Simulation summary

DFT-LDA predicts that L12 TiCo3 [Pm-3m] (-3.6% biaxial strain in the (111) plane, other dimensions held) has a density of states N(E) averaged over approximately EF ± 0.2 eV of 1.174 states/eV per atom, an avg. Fermi velocity vF of 2.687 10⁵ m/s, a maximum local spin moment of 0.000 Bohr magnetons, a total energy per atom referenced to zero strain of 62.94 meV atom⁻¹ and an average in-plane stress (σxx + σyy)/2 (tensile > 0) of -28.95 GPa. r²SCAN+SOC predicts that Y2In2GaN5 [R-3m] has a cell volume per atom of 12.7 Å³ per atom. r²SCAN-L gives Mo8CrW [P-1] (remark: doubtful: it includes the strain energy of another functional's geometry) a ΔEf of 0.04 eV per atom. MS-PBEl predicts that V2GaC MAX phase (ε_[11-20] = +3.6%, uniaxial) has a density of states N(E) averaged over approximately EF ± 0.2 eV of 0.602 states/eV per atom, a total energy per atom referenced to zero strain of 12.35 meV atom⁻¹ and a uniaxial stress (tension positive) of 8.214 GPa. GGA-PBEsol gives InAl3As3Sb [P3m1] an effective mass of electrons of 0.07 m_e. PET-OMat-S (machine-learned potential) predicts that HfTiMoCu [P4mm] (remark: without LO-TO splitting) has an ω_max(Γ) of 268 1/cm. GGA-PBEsol gives Sr2CdP2 [Cmc2_1] a B0 of 49 GPa. GGA-PBEsol predicts that ordered Ba0.375Sr0.625Pb2 [Pm] has a ΔEf of -0.44 eV per atom. mBEEF gives TaNbGe [Fmmm] a density of states N(E) averaged over approximately EF ± 0.2 eV of 0.581 states/eV per atom. r²SCAN+SOC predicts that Mg4IrAgGe2 [P-6m2] has a cell volume per atom of 18.1 Å³ per atom. DFT-LDA predicts that YTiSe [P4/nmm] has a density of states N(E) averaged over approximately EF ± 0.2 eV of 1.098 states/eV per atom, a degree of spin polarisation around EF of -29.00 % and a maximum local spin moment of 0.211 Bohr magnetons. r²SCAN+D4 gives Ga5PN2Sb2 [R3m] a cell volume per atom of 19.4 Å³ per atom. GGA-PBEsol predicts that WSi2C3 [P63mc] has a ΔEf of 0.11 eV per atom. HSE06 hybrid DFT gives TiSi2-type TiGe2 ((001)-plane biaxial strain: -1%) a calculated energy gap of 0.00 eV. In the lab, unstrained TiGe2 (Fddd) shows a band gap of 0 eV (metallic, no gap). SG4 gives Zr5Ru [Cmmm] a density of states N(E) averaged over approximately EF ± 0.2 eV of 1.108 states/eV per atom. GGA-PBEsol predicts that In4AlN5 [Imm2] has a B0 of 146 GPa.